First-principles data

- hexagonal YPtAs (P6_3/mmc), r2SCAN structure: GGA-PBEsol average carrier speed at the Fermi level 5.58 ×10⁵ m/s
- one Cu atom on free-standing monolayer h-BN with a single B vacancy, at 6% biaxial tension: RPBE on r2SCAN+rVV10 geometries (remark: not checked against measurements; leaving the opening costs more) through-sheet diffusion barrier from where the atom lands 0.21 eV
- N_i in an m-HfO2(010) stack between TiN(001) electrodes with 7.5 O/nm² in excess, in the electrode's outer plane at interface 1, 9.4×10¹³ per cm²: LAK (remark: one site in one model; not checked against measurements) defect formation energy at the electrode Fermi level, referenced to N2 molecules 0.81 eV
- Gd-doped rutile TiO2 with 2 Gd replacing Ti and 1 O vacancy per 8 formula units, lowest arrangement found, stress-free, space group Imm2, the ideal rutile cell's axes a ≤ b: GGA-PBEsol (remark: not checked against measurements; its symmetry isn't settled; undoped rutile TiO2 comes out much too soft; includes local shifts around the defects) site-averaged Ti polar displacement δ_a 0.086 Å, mean polar displacement Δ_Ti along b 0.086 Å, average polar displacement of Ti along c 0.000 Å, ionic contribution to the polarization based on formal charges 9.7 μC/cm2
- aqueous cleavage of the Si-F bond of Si(OH)3-F by HO2⁻ (keeping its O-O bond), 3 further explicit waters, etchant at 1 mol/L, associative path: ωB97M-V/SMD//B3LYP-D4 (remark: this method missed its lab check) electronic part (gas phase) of the Gibbs activation barrier at 25 °C 20.8 kJ mol⁻¹, continuum solvation correction ΔΔG_solv to the free-energy barrier at 25 °C 9.0 kJ mol⁻¹, ΔZPVE term in ΔG‡ (25 °C) -1.3 kJ mol⁻¹, thermal contribution to the activation enthalpy (excluding zero-point energy) at 25 °C -1.8 kJ mol⁻¹, activation entropy term −TΔS‡ at 25 °C 4.3 kJ mol⁻¹
- aqueous Si–O scission in a Si(OH)2F-OSi(OH)3 cluster used to model SiO2 (H2O as the attacking species, ethylenediamine as the promoter), 3 further explicit waters, etchant at 1 mol/L, associative path: ωB97M-V/C-PCM//B3LYP-D4 (remark: this method missed its lab check) Gibbs free energy barrier at 25 °C (largest rise from the reactants or any preceding minimum) 31.1 kJ mol⁻¹, log10 of the Eyring rate constant per bond (s⁻¹) at 25 °C and 1 M etchant 7.3
- amorphous In-Ga-Zn oxide (In:Ga:Zn = 2:2:1), Ga atom (neighbours O at 1.85, 1.88, 1.91 and 2.01 Å; H at 1.63 Å; nearest metal In at 2.98 Å; 1.63 Å from the defect) at interstitial H (charge -1; as H on metal; nearest metals Ga at 1.6 Å, In at 1.9 Å, Ga at 2.7 Å, Zn at 3.1 Å and Ga at 3.2 Å): r²SCAN (remark: not checked against measurements; a learned potential made the glass; usually not the lowest form at this charge; without the cell's charged background, about 0.2 eV higher per unit of positive charge; with the core hole its sign may differ) ΔE_B(Ga 1s, initial state) with respect to the pristine-film Ga average -0.26 eV, initial-state gallium 1s core-electron binding energy minus that of the same atom without the defect -0.12 eV
- non-polar orthorhombic (Pbcn) HfO2 with N on 3.12% of the anion sites and compensating vacancies on 1.56% of the O sites, stress-free, Hf32O61N2 cell: GGA-PBEsol (remark: not checked against measurements) energy relative to the polar orthorhombic Pca2_1 phase 90.6 meV per formula unit